Computed values

According to r²SCAN, S$_{7}$O$_{6}$F$_{30}$ in R-3 (remark: doubtful: it includes the strain energy of another functional's geometry) has a formation energy from the elements of -1.60 eV per atom. According to RPA@PBEsol, Mn2CoPd in P4/mmm (remark: doubtful: it includes the strain energy of another functional's geometry) has a formation energy from the elements of -0.16 eV per atom. According to BEEF-vdW, MgAl2Se4 in Ima2 (C2 order) has a formation energy from the elements of -0.96 eV per atom. At the SCAN level, yttrium iridium boride (YIr$_{2}$B$_{2}$) in Fddd (remark: doubtful: it includes the strain energy of another functional's geometry) shows a formation energy from the elements of -0.87 eV per atom. According to GGA-PBEsol, Cd$_{4}$HgSTe$_{4}$ in Cm has a formation energy from the elements of -0.35 eV per atom. At the GGA-PBEsol level, Pb$_{3}$ZnS$_{2}$Se$_{2}$ in R3m shows a formation energy from the elements of -0.48 eV per atom. According to HSE, titanium niobium aluminum carbide (TiNb$_{2}$AlC$_{2}$) in P6$_{3}$/mmc has a formation energy from the elements of -0.82 eV per atom. According to GGA-PBEsol, gallium aluminum arsenide (GaAl$_{2}$As$_{3}$) in P3m1 has a formation energy from the elements of -0.38 eV per atom. According to GGA-PBEsol, Ru4Cu5Al3 in P3m1 has a formation energy from the elements of -0.10 eV per atom. At the GGA-PBEsol level, In$_{2}$Pb intermetallic in Fm-3m shows a formation energy from the elements of 0.14 eV per atom. According to HSE, Pt$_{2}$FePd intermetallic in Imm2 (remark: doubtful: it includes the strain energy of another functional's geometry) has a formation energy from the elements of -0.27 eV per atom. At the PET-OMat-S (machine-learned potential) level, TiReTe4 in Pmmn (remark: doubtful: it includes the strain energy of another functional's geometry) shows a formation energy from the elements of -0.28 eV per atom.